First-principles data

compound & symmetry & case & theory & result \\
\hline
VMo2C2 & R-3m & - & r2SCAN & shear modulus μ 127 GPa; Young's modulus 332 GPa \\
magnesium germanium diarsenide & I-42d & - & r2SCANh & computed band-gap energy 1.7 eV \\
HgMgP4Sn2 & I-4 & - & r2SCAN+rVV10 & ΔEf -0.2 eV/atom \\
TbFeSi2 & P21/m & - & r2SCAN & ΔEf -0.6 eV/atom \\
SnSe3 & Cmcm & - & rev-vdW-DF2 & net magnetic moment μ 0.0 μB per atom \\
Hf15PtC8N8 & P1 & - & PBEsol & ρ_calc 13.36 g/cm³; decomposition energy (negative if stable) 127 meV per atom; DOS(EF) 0.18 per eV per atom \\
CdCu2SSnTe3 & Cm & - & r2SCAN+rVV10 & computed band-gap energy 0.2 eV \\
InNi4 & I4/m & (1 0 0) face & r2SCAN & surface formation energy 1.7 J/m² \\